Computed values

1. ErAuSn (10-10) surface (No. 186), 4.0 Å thin film: SevenNet-0 (machine-learned potential) specific surface energy 0.93 J m-2
2. BeCdSe<sub>2</sub> (100) surface (No. 33), 13.5 Å thin film: DFT-HSE06 specific surface energy 0.34 J m-2
3. Ta<sub>4</sub>Mn<sub>5</sub>Al (No. 123), neutral Al vacancy (V<sub>Al</sub>), supercell size: 40 atoms: DFT-PBEsol D(E) averaged from about 0.4 eV below to about 0.4 eV above E<sub>F</sub> 0.666 states/eV per atom, spin polarization near the Fermi level -37.61 %, largest on-site spin moment 1.304 Bohr magnetons
4. Sr<sub>4</sub>SbAsBr<sub>2</sub> (No. 119): DFT-r2SCAN hole conductivity effective mass (directional harmonic mean) 0.567 mₑ, modulus of rigidity (Hill average) 18.44 GPa, aggregate Young's modulus Y (VRH) 45.40 GPa, alloy formation enthalpy from the I41/amd parent compounds Sr<sub>2</sub>SbBr and Sr<sub>2</sub>AsBr 7.503 meV per atom, ν<sub>H</sub> 0.231, longitudinal sound velocity v<sub>l</sub> (polycrystalline) 3.537 km s⁻¹
5. Pd3S (Cmcm), (100) surface, 14.6 Å film: DFT-PBEsol specific surface energy 1.53 J m-2
6. BaSrLi2Bi2Te6 (Pm): SOGGA E<sub>form</sub> -0.87 eV per atom
7. ZnO (No. 160), neutral Zn vacancy (V<sub>Zn</sub>) (site 1 of 4), 32-atom cell, O-rich growth conditions: MS1 (remark: doubtful: it includes the strain energy of another functional's geometry) E<sub>form</sub> 2.31 eV
8. Zr<sub>2</sub>Cu<sub>2</sub>Si<sub>2</sub>AsP (No. 99), neutral P vacancy (V<sub>P</sub>), supercell size: 32 atoms: r2SCAN+SOC D(E) averaged from about 0.4 eV below to about 0.4 eV above E<sub>F</sub> 0.215 states/eV per atom
9. Ta<sub>2</sub>Co (No. 140), Pd dopant on a Co site (Pd<sub>Co</sub>), on 1 of 8 sublattice sites: BEEF-vdW substitution energy E<sub>sub</sub> 0.60 eV
10. fluorite-type CoSi<sub>2</sub>, Re dopant on a Si site (Re<sub>Si</sub>), on 1 of 16 sublattice sites: DFT-r2SCAN a-axis lattice constant 5.342 Å, mean dopant-site bond length (CN = 4) 2.297 Å, volume change per atom 1.518 %
11. Cs<sub>5</sub>CuAs<sub>2</sub> (10-10) surface (No. 166), 5.3 Å thin film: DFT-PBEsol E<sub>vac</sub> − E<sub>VBM</sub> 0.40 eV
12. GaAl<sub>3</sub>N<sub>2</sub>SbAs (No. 8): mBEEF calculated bandgap energy 0.00 eV
13. PdNiGe (P4/nmm), Sb substituting for Pd, 1 in 8: DFT-HSE06 D(E) averaged from about 0.4 eV below to about 0.4 eV above E<sub>F</sub> 0.282 states/eV per atom
14. Sc5CuS8 (F-43m): DFT (LDA) calculated widest band gap in the vicinity of the Fermi level 0.972 eV, calculated E<sub>gap</sub> (HOMO-LUMO) 0.972 eV
15. Ba<sub>2</sub>AgIn<sub>7</sub> (No. 21), Sn dopant on an In site (Sn<sub>In</sub>) (site 1 of 5), on 1 of 21 sublattice sites: PET-OMat-S (machine-learned potential) substitution energy E<sub>sub</sub> -0.05 eV
16. K<sub>4</sub>MgCdSn<sub>2</sub> (11-20) surface (No. 187), 5.2 Å thin film: HSE12s E<sub>vac</sub> − E<sub>VBM</sub> 2.58 eV
17. HfNb<sub>5</sub>C<sub>4</sub> (100) surface (No. 12), 6.6 Å thin film: r2SCAN+SOC work function 4.09 eV
18. PtAl<sub>4</sub>Ge, film with its surfaces parallel to the (101) planes, slab thickness of about 14 Å, indexed in the ordered cell, Al atoms nearest the surface replaced with Tl: DFT-HSE06 work function 3.88 eV
19. Ba<sub>3</sub>SiO<sub>5</sub> (No. 140), Zn dopant on a Si site (Zn<sub>Si</sub>), on 1 of 4 sublattice sites: r2SCAN+rVV10 net spin magnetisation per cell 2 Bohr magnetons, largest on-site spin moment 0.242 Bohr magnetons
20. TiV<sub>2</sub>Se<sub>6</sub>, Bi dopant on a vanadium site (Bi<sub>V</sub>) in a sheet, on 1 of 6 sublattice sites: DFT-PBEsol D(E) averaged from about 0.4 eV below to about 0.4 eV above E<sub>F</sub> 0.567 states/eV per atom, spin polarization near the Fermi level -4.19 %, net spin magnetisation per cell 0.748 Bohr magnetons, largest on-site spin moment 0.561 Bohr magnetons
21. Zr<sub>6</sub>N<sub>5</sub> (110) surface (No. 12), 13.9 Å thin film: DFT-r2SCAN mean nearest-neighbor separation 2.186 Å, film thickness (nucleus to nucleus) 12.92 Å, shortest interatomic distance d<sub>min</sub> 2.082 Å
22. MoCo<sub>2</sub>Ni (100) surface (No. 119), 3.5 Å thin film: SCAN+rVV10 (remark: doubtful) work function 4.67 eV
23. TiZnIn<sub>2</sub> (No. 123), Cu dopant on a Zn site (Cu<sub>Zn</sub>), on 1 of 8 sublattice sites: DFT-PBEsol substitution energy E<sub>sub</sub> -0.09 eV
24. Sc2CoSiGe (C2/m), (010) surface, 5.9 Å film: DFT (LDA) D(E) averaged from about 0.2 eV below to about 0.2 eV above E<sub>F</sub> 0.961 states/eV per atom
25. ScPtNiSn (No. 216): DFT-r2SCAN D(E) averaged from about 0.2 eV below to about 0.2 eV above E<sub>F</sub> 0.549 states/eV per atom, average v<sub>F</sub> 4.869 10⁵ m/s
26. Li2CrCl4 (C2/c), neutral Li vacancy (6-fold site), 28-atom cell: DFT-PBEsol (remark: not the ground state) calculated E<sub>gap</sub> (HOMO-LUMO) 0.000 eV
27. Ag<sub>2</sub>MnSnS<sub>4</sub> (No. 121), Pb dopant on a Sn site (Pb<sub>Sn</sub>), on 1 of 4 sublattice sites: DFT-PBEsol D(E) averaged from about 0.4 eV below to about 0.4 eV above E<sub>F</sub> 0.245 states/eV per atom, spin polarization near the Fermi level 53.59 %, net spin magnetisation per cell 17.92 Bohr magnetons, largest on-site spin moment 3.964 Bohr magnetons
28. Cd5SSe4 (I-4m2), (100) surface, 6.4 Å film: HISS electron affinity χ 3.76 eV
29. Pd<sub>2</sub>AsSe (No. 14): DFT-PBEsol D(E) averaged from about 0.4 eV below to about 0.4 eV above E<sub>F</sub> 0.479 states/eV per atom, modulus of rigidity (Hill average) 27.97 GPa, aggregate Young's modulus Y (VRH) 77.34 GPa, ν<sub>H</sub> 0.382, longitudinal sound velocity v<sub>l</sub> (polycrystalline) 4.117 km s⁻¹, transverse elastic wave velocity in the polycrystal 1.797 km s⁻¹
30. NbTi2C3 (P-3m1): PBEsol+DMFT highest long-lived on-site d-electron moment in the paramagnetic (PM) phase 0.044 Bohr magnetons, largest instantaneous d-shell magnetic moment 1.644 Bohr magnetons
31. SrSc<sub>2</sub>SnO<sub>6</sub> (No. 146): DFT-PBEsol hole conductivity effective mass (directional harmonic mean) 2.043 mₑ
32. Cs<sub>2</sub>LaBiSe<sub>4</sub> (No. 10): LAK effective mass of electrons 0.38 mₑ